Within PBEsol, ordered W$_{0.75}$Mo$_{0.25}$Si$_{2}$ (Cmmm, #65) is found to have an electronic density of states near the Fermi level (within about 0.4 eV) of 0.126 states/eV per atom, a G$_{H}$ of 197.6 GPa, an E$_{VRH}$ of 460.7 GPa, a Poisson's ratio (Hill) of 0.166, a polycrystalline longitudinal sound velocity of 7.389 km/s and a speed of sound (shear waves, polycrystal) of 4.676 km/s.